DFT results

formula & case & functional & shortest Ti-Ir distance [Å] & Bader charge of the Ti solute [e] & expansion normal to the boundary, relative to the clean one [Å] \\
\hline
Ti at the Σ3 (111)[1-10] symmetric tilt grain boundary (coherent twin) in fcc Ir & substituting for Ir, 3.12 solute atoms per nm² & DFT-r2SCAN & 2.69 & 1.61 & 0.00 \\